Simulation summary

baddeleyite (ZrO₂), Zn replacing Zr (Zn_Zr), q = -2; HSE06 hybrid DFT; nearest-neighbor Zn–O distance 2.00 Å; bond-stretching force constant k between Zn and its nearest O neighbor 4.0 eV/Å²; Zn–O distance to the 2nd nearest O atom 2.08 Å; k_stretch(Zn–O) for the 2nd closest O atom to Zn 1.8 eV/Å²; Zn–O distance (3rd nearest O atom) 2.16 Å; k_stretch(Zn–O) for the 3rd nearest O 0.0 eV/Å²
rocksalt MgO, Zn replacing Mg (Zn_Mg), electrically neutral; DFT (PBEsol); Zn-O bond length (6 nearest O atoms) 2.13 Å; radial force constant k_r between Zn and each of its 6 nearest O neighbours 1.4 eV/Å²